First-principles data

O interstitial in amorphous InGaZnO4 (cooling rate 3 K/ps), at a site where it rests at charge 0 as a peroxide ion, with O bonded to Ga at 2.06 Å, In at 2.37 Å, In at 2.44 Å, and O bonded to Ga at 1.86 Å, In at 2.44 Å by HSE06 (relaxed in HSE06) (remark: a learned potential made the glass; not checked against measurements, and a related check on crystals missed; one site in one model) → (-2/-1) thermodynamic transition level below the conduction band edge 1.40 eV, (-2/-1) thermodynamic transition level above the valence band edge 1.24 eV